r2SCAN meta-GGA gives Mn3Sc3Ge2Si [P-62m] a volume of 16.9 Å³/atom. r2SCAN meta-GGA gives Y2Ru3Ga [R-3m] an electrons per atom (filled shells, Y 4d) of 2.0, a band centre from the Fermi level (filled shells, Y 4d) of -2.31 eV, an electrons per atom (filled shells, Ru 4d) of 7.3, a band centre from the Fermi level (filled shells, Ru 4d) of -2.37 eV, an electrons per atom (filled shells, Ga 4s) of 1.1 and a band centre from the Fermi level (filled shells, Ga 4s) of -7.34 eV. r2SCAN meta-GGA predicts that CaY12Ni6 [Im-3] has a log moment slope with log volume of -1.40 and a hydrostatic bulk modulus of 48.3 GPa. r2SCAN + spin-orbit coupling predicts that YAtBr2 [C2/m] has a valence spin splitting of 0.00 meV, a valence spin splitting coefficient α of 0.00 eV Å, a conduction spin splitting of 0.00 meV and a conduction spin splitting coefficient α of 0.00 eV Å.